Computed values

Within r2SCAN+rVV10, Ir3Pt2Pd (space group P-1, #2) is found to have an atomic volume of 14 Å^3/atom.
ordered TaW0.5Mo2.5 (space group Fmmm, #69) was studied in r²SCAN, where its atomic volume equals 16 Å^3/atom.
Within HSE06, ordered GaAlTe2.5Se0.5 (space group P1, #1) is found to have an atomic volume of 31 Å^3/atom.
ordered In0.5Ga0.5P (space group Cm, #8) was studied in r²SCAN, where its atomic volume equals 23 Å^3/atom.